- orthorhombic Al5P3S3 (Pmm2): r2SCAN (remark: signs depend on the cell's orientation) ions' part of the Pockels coefficient (r51) 0.14 pm/V, ions' part of the Pockels coefficient (r13) 0.42 pm/V